Compound; Space group; System; Theory; Remark; Maximum zone-center phonon frequency (no LO-TO splitting) [cm^-1]
B2 MgAu; -; (111) plane strained biaxially by +3%; EAM (force field); without LO-TO splitting; 268
Mg2SnSiN4; I-4; +0.75% uniaxial strain along [100]; LDA; without LO-TO splitting; 781
NaPb; P4/mmm, #123; -; r2SCAN; without LO-TO splitting; 158
hcp Au; P63/mmc; -; PBEsol; without LO-TO splitting; 147